First-principles data

[WC] trigonal CaMg2Bi2 in P-3m1, -4.5% [11-20] uniaxial strain: calculated band gap = 0.34 eV